The (103) surface of intermetallic Ta$_{5}$Mo (P4/mmm, no. 123) was studied in r2SCAN, where its specific surface energy equals 2.7 J/m^2. Within r2SCAN, intermetallic Fe$_{3}$Pt$_{4}$Al (P4/mmm, no. 123) is found to have a calculated density of 14.41 g/cm^3, an E$_{hull}$ (compound itself excluded from the hull) of 16 meV/atom, a cohesive energy E$_{c}$ of 5.56 eV per atom and a N(E$_{F}$) of 0.45 per eV per atom. Li7W5O16 (Cm) was studied in HSE06, where its theoretical direct gap E$_{g}$^dir equals 1.08 eV. Within r2SCAN, BiInTe (bismuth indium telluride) (Pnma, no. 62) is found to have a shear modulus of elasticity of 13 GPa and an E-modulus of 32 GPa.